* alpha-quartz SiO2 (P3221), Cd on Si's site, in its lowest form at each charge: DD-r2SCAN (remark: the supercell may bias an open shell's anisotropy; not checked against measurements) lowest of the three principal elastic dipole components, charge -1, Fermi level pinned to the VBM (positive = lattice dilation) 0.8 eV, second-largest principal value of the elastic dipole tensor P_ij at q = -1 with the Fermi level at the valence band edge (positive sign for expansion) 3.9 eV, highest principal component of the elastic dipole tensor, P_max (charge state -1, Fermi level at the valence band maximum, positive for expansion of the host) 12.0 eV
* ordered Hf0.5Zr0.5O2 (No. 7), Si_Hf-O_i pair, alloy with ordered site occupancies, energetically preferred defect structure taken separately for each charge: r2SCAN meta-GGA (remark: not checked against measurements) algebraically smallest eigenvalue of P_ij, the elastic dipole tensor, in the 0 charge state (positive if the crystal expands) -1.6 eV, intermediate eigenvalue of the elastic dipole tensor in charge state 0 (positive for lattice expansion) 5.2 eV, maximum eigenvalue of the elastic dipole tensor P_ij for q = 0 (positive = expansive) 14.2 eV
* 4H-SiC (No. 186), point defect Ni_Si, most stable configuration of each charge state: HSE06 hybrid DFT (remark: not checked against measurements) lowest of the three principal elastic dipole components, charge -2, Fermi level pinned to the VBM (positive = lattice dilation) 3.0 eV, second-largest principal value of the elastic dipole tensor P_ij at q = -2 with the Fermi level at the valence band edge (positive sign for expansion) 3.0 eV, highest principal component of the elastic dipole tensor, P_max (charge state -2, Fermi level at the valence band maximum, positive for expansion of the host) 15.2 eV
* bixbyite In2O3 (No. 206), point defect Y_In, most stable configuration of each charge state: HSEsol (remark: not checked against measurements) algebraically smallest eigenvalue of P_ij, the elastic dipole tensor, in the 0 charge state (positive if the crystal expands) 3.7 eV, intermediate eigenvalue of the elastic dipole tensor in charge state 0 (positive for lattice expansion) 5.5 eV, maximum eigenvalue of the elastic dipole tensor P_ij for q = 0 (positive = expansive) 6.3 eV
* hexagonal La2O3 (P-3m1), Cu on La's site, in its lowest form at each charge: r2SCAN meta-GGA (remark: the supercell may bias an open shell's anisotropy; not checked against measurements) lowest of the three principal elastic dipole components, charge -1, Fermi level pinned to the VBM (positive = lattice dilation) -7.8 eV, second-largest principal value of the elastic dipole tensor P_ij at q = -1 with the Fermi level at the valence band edge (positive sign for expansion) 0.2 eV, highest principal component of the elastic dipole tensor, P_max (charge state -1, Fermi level at the valence band maximum, positive for expansion of the host) 2.5 eV
* Si2N2O (Cmc21), vacancy of N, in its lowest form at each charge: r2SCAN meta-GGA (remark: not checked against measurements) lowest of the three principal elastic dipole components, charge -1, Fermi level pinned to the VBM (positive = lattice dilation) -13.7 eV, second-largest principal value of the elastic dipole tensor P_ij at q = -1 with the Fermi level at the valence band edge (positive sign for expansion) 3.7 eV, highest principal component of the elastic dipole tensor, P_max (charge state -1, Fermi level at the valence band maximum, positive for expansion of the host) 8.7 eV
* ZrSiO4 (No. 141), point defect N_O, most stable configuration of each charge state: r2SCAN meta-GGA (remark: not checked against measurements) lowest of the three principal elastic dipole components, charge -1, Fermi level pinned to the VBM (positive = lattice dilation) 3.3 eV, second-largest principal value of the elastic dipole tensor P_ij at q = -1 with the Fermi level at the valence band edge (positive sign for expansion) 4.3 eV, highest principal component of the elastic dipole tensor, P_max (charge state -1, Fermi level at the valence band maximum, positive for expansion of the host) 7.3 eV
* GaN, point defect Fe_i, most stable configuration of each charge state: HSE06 hybrid DFT (remark: not checked against measurements) lowest of the three principal elastic dipole components, charge +2, Fermi level pinned to the VBM (positive = lattice dilation) 11.1 eV, second-largest principal value of the elastic dipole tensor P_ij at q = +2 with the Fermi level at the valence band edge (positive sign for expansion) 17.5 eV, highest principal component of the elastic dipole tensor, P_max (charge state +2, Fermi level at the valence band maximum, positive for expansion of the host) 19.1 eV
* CuAu-I ordered InGaAs2 (P-4m2), interstitial Mn, an ordered alloy, in the lowest form on its migration path: HSE06 hybrid DFT (remark: not checked against measurements) lowest of the three principal elastic dipole components, charge +2, Fermi level pinned to the VBM (positive = lattice dilation) 5.3 eV, second-largest principal value of the elastic dipole tensor P_ij at q = +2 with the Fermi level at the valence band edge (positive sign for expansion) 9.7 eV, highest principal component of the elastic dipole tensor, P_max (charge state +2, Fermi level at the valence band maximum, positive for expansion of the host) 9.7 eV
* theta-Al2O3 (No. 12), point defect V_Al, most stable configuration of each charge state: DD-r2SCAN (remark: the supercell may bias an open shell's anisotropy; not checked against measurements) lowest of the three principal elastic dipole components, charge -1, Fermi level pinned to the VBM (positive = lattice dilation) -13.5 eV, second-largest principal value of the elastic dipole tensor P_ij at q = -1 with the Fermi level at the valence band edge (positive sign for expansion) -3.9 eV, highest principal component of the elastic dipole tensor, P_max (charge state -1, Fermi level at the valence band maximum, positive for expansion of the host) 7.1 eV
* diamond cubic Si (Fd-3m), As on Si's site next to interstitial O, in its lowest form at each charge: HSE06 hybrid DFT lowest of the three principal elastic dipole components, charge +1, Fermi level pinned to the VBM (positive = lattice dilation) 3.6 eV, second-largest principal value of the elastic dipole tensor P_ij at q = +1 with the Fermi level at the valence band edge (positive sign for expansion) 3.9 eV, highest principal component of the elastic dipole tensor, P_max (charge state +1, Fermi level at the valence band maximum, positive for expansion of the host) 18.6 eV
* beta-Ga2O3 (C2/m), Tc on Ga's site, in its lowest form at each charge: DD-r2SCAN (remark: the supercell may bias an open shell's anisotropy; not checked against measurements) algebraically smallest eigenvalue of P_ij, the elastic dipole tensor, in the 0 charge state (positive if the crystal expands) 4.4 eV, intermediate eigenvalue of the elastic dipole tensor in charge state 0 (positive for lattice expansion) 5.9 eV, maximum eigenvalue of the elastic dipole tensor P_ij for q = 0 (positive = expansive) 8.6 eV
* wurtzite ZnO (P63mc), Hf on Zn's site, in its lowest form at each charge: DD-r2SCAN (remark: not checked against measurements) lowest of the three principal elastic dipole components, charge +2, Fermi level pinned to the VBM (positive = lattice dilation) 7.7 eV, second-largest principal value of the elastic dipole tensor P_ij at q = +2 with the Fermi level at the valence band edge (positive sign for expansion) 13.8 eV, highest principal component of the elastic dipole tensor, P_max (charge state +2, Fermi level at the valence band maximum, positive for expansion of the host) 13.8 eV
* C54 TiSi2, point defect Co_Ti: DFT (PBEsol) (remark: not checked against measurements) minimum principal component of the elastic dipole tensor (positive = expansive) -8.3 eV, middle principal value of the elastic dipole tensor P_ij (positive = expands the crystal) -6.8 eV, maximum eigenvalue of the elastic dipole tensor P_ij (positive = expansive) -5.6 eV
* W, point defect C_i, lowest-energy state along the hop path: RPBE (remark: the same calculation in PBEsol missed its lab check) minimum principal component of the elastic dipole tensor (positive = expansive) 9.1 eV, middle principal value of the elastic dipole tensor P_ij (positive = expands the crystal) 9.1 eV, maximum eigenvalue of the elastic dipole tensor P_ij (positive = expansive) 28.0 eV
* AlN, point defect W_i, lowest-energy state along the hop path: DFT (PBEsol) (remark: the supercell may bias an open shell's anisotropy; not checked against measurements) lowest of the three principal elastic dipole components, charge +2, Fermi level pinned to the VBM (positive = lattice dilation) 11.7 eV, second-largest principal value of the elastic dipole tensor P_ij at q = +2 with the Fermi level at the valence band edge (positive sign for expansion) 21.1 eV, highest principal component of the elastic dipole tensor, P_max (charge state +2, Fermi level at the valence band maximum, positive for expansion of the host) 25.6 eV
* zinc-blende SiGe (F-43m), Ga on Si's site next to Sb on Si's site, an ordered alloy, in its lowest form at each charge: r2SCAN meta-GGA (remark: not checked against measurements) algebraically smallest eigenvalue of P_ij, the elastic dipole tensor, in the 0 charge state (positive if the crystal expands) 8.4 eV, intermediate eigenvalue of the elastic dipole tensor in charge state 0 (positive for lattice expansion) 8.6 eV, maximum eigenvalue of the elastic dipole tensor P_ij for q = 0 (positive = expansive) 8.8 eV
* Cu, Nb_Cu-V_Cu pair, lowest-energy state along the hop path: RPBE (remark: a rival form or path lies close; the same calculation in PBEsol missed its lab check) minimum principal component of the elastic dipole tensor (positive = expansive) -0.4 eV, middle principal value of the elastic dipole tensor P_ij (positive = expands the crystal) 2.4 eV, maximum eigenvalue of the elastic dipole tensor P_ij (positive = expansive) 3.5 eV
* monoclinic HfO2 (P21/c), C on O's site next to Ti on Hf's site, in its lowest form at each charge: r2SCAN meta-GGA (remark: not checked against measurements) lowest of the three principal elastic dipole components, charge +2, Fermi level pinned to the VBM (positive = lattice dilation) -7.2 eV, second-largest principal value of the elastic dipole tensor P_ij at q = +2 with the Fermi level at the valence band edge (positive sign for expansion) -5.4 eV, highest principal component of the elastic dipole tensor, P_max (charge state +2, Fermi level at the valence band maximum, positive for expansion of the host) 2.8 eV
* zinc-blende ZnS (No. 216), point defect N_S, most stable configuration of each charge state: DD-r2SCAN (remark: not checked against measurements) algebraically smallest eigenvalue of P_ij, the elastic dipole tensor, in the 0 charge state (positive if the crystal expands) -5.0 eV, intermediate eigenvalue of the elastic dipole tensor in charge state 0 (positive for lattice expansion) -5.0 eV, maximum eigenvalue of the elastic dipole tensor P_ij for q = 0 (positive = expansive) -2.9 eV
* C (Fd-3m), B on C's site next to B on C's site, in its lowest form at each charge: HSE06 hybrid DFT lowest of the three principal elastic dipole components, charge -1, Fermi level pinned to the VBM (positive = lattice dilation) 6.9 eV, second-largest principal value of the elastic dipole tensor P_ij at q = -1 with the Fermi level at the valence band edge (positive sign for expansion) 13.5 eV, highest principal component of the elastic dipole tensor, P_max (charge state -1, Fermi level at the valence band maximum, positive for expansion of the host) 13.5 eV
* monoclinic ZrO2, point defect Be_Zr, most stable configuration of each charge state: r2SCAN meta-GGA (remark: not checked against measurements) lowest of the three principal elastic dipole components, charge -2, Fermi level pinned to the VBM (positive = lattice dilation) -2.3 eV, second-largest principal value of the elastic dipole tensor P_ij at q = -2 with the Fermi level at the valence band edge (positive sign for expansion) 2.9 eV, highest principal component of the elastic dipole tensor, P_max (charge state -2, Fermi level at the valence band maximum, positive for expansion of the host) 10.7 eV
* MgO (Fm-3m), F on O's site next to interstitial H, in its lowest form at each charge: DD-r2SCAN (remark: not checked against measurements) algebraically smallest eigenvalue of P_ij, the elastic dipole tensor, in the 0 charge state (positive if the crystal expands) 8.6 eV, intermediate eigenvalue of the elastic dipole tensor in charge state 0 (positive for lattice expansion) 8.6 eV, maximum eigenvalue of the elastic dipole tensor P_ij for q = 0 (positive = expansive) 19.4 eV
* khatyrkite (CuAl2), point defect Co_Al: r2SCAN meta-GGA (remark: not checked against measurements) minimum principal component of the elastic dipole tensor (positive = expansive) -8.1 eV, middle principal value of the elastic dipole tensor P_ij (positive = expands the crystal) -2.7 eV, maximum eigenvalue of the elastic dipole tensor P_ij (positive = expansive) -1.7 eV
* GaAs, point defect N_i, lowest-energy state along the hop path: HSE06 hybrid DFT (remark: the same calculation in r2SCAN missed its lab check) algebraically smallest eigenvalue of P_ij, the elastic dipole tensor, in the 0 charge state (positive if the crystal expands) -3.3 eV, intermediate eigenvalue of the elastic dipole tensor in charge state 0 (positive for lattice expansion) 6.5 eV, maximum eigenvalue of the elastic dipole tensor P_ij for q = 0 (positive = expansive) 11.7 eV
* beta-Si3N4, point defect Pd_Si, most stable configuration of each charge state: HSE06 hybrid DFT (remark: the supercell may bias an open shell's anisotropy; not checked against measurements) lowest of the three principal elastic dipole components, charge -2, Fermi level pinned to the VBM (positive = lattice dilation) 14.0 eV, second-largest principal value of the elastic dipole tensor P_ij at q = -2 with the Fermi level at the valence band edge (positive sign for expansion) 22.5 eV, highest principal component of the elastic dipole tensor, P_max (charge state -2, Fermi level at the valence band maximum, positive for expansion of the host) 29.5 eV
* rutile GeO2 (P42/mnm), As on Ge's site next to a vacancy of O, in its lowest form at each charge: r2SCAN meta-GGA (remark: not checked against measurements) lowest of the three principal elastic dipole components, charge +1, Fermi level pinned to the VBM (positive = lattice dilation) -1.0 eV, second-largest principal value of the elastic dipole tensor P_ij at q = +1 with the Fermi level at the valence band edge (positive sign for expansion) 3.3 eV, highest principal component of the elastic dipole tensor, P_max (charge state +1, Fermi level at the valence band maximum, positive for expansion of the host) 13.6 eV
* θ-TaN (No. 187), point defect F_N: DFT (PBEsol) (remark: not checked against measurements) minimum principal component of the elastic dipole tensor (positive = expansive) 4.7 eV, middle principal value of the elastic dipole tensor P_ij (positive = expands the crystal) 4.7 eV, maximum eigenvalue of the elastic dipole tensor P_ij (positive = expansive) 13.1 eV
* InGaZnO4 (No. 10), Sn_In-V_Ga pair, cation-ordered structure, lowest-energy configuration for each charge state: HSE06 hybrid DFT (remark: the supercell may bias an open shell's anisotropy; not checked against measurements) lowest of the three principal elastic dipole components, charge -1, Fermi level pinned to the VBM (positive = lattice dilation) 2.0 eV, second-largest principal value of the elastic dipole tensor P_ij at q = -1 with the Fermi level at the valence band edge (positive sign for expansion) 4.7 eV, highest principal component of the elastic dipole tensor, P_max (charge state -1, Fermi level at the valence band maximum, positive for expansion of the host) 7.0 eV